DFT results

1. Pt₄VMnNb₂ [Cmmm]: r2SCAN ΔEf -0.6 eV atom⁻¹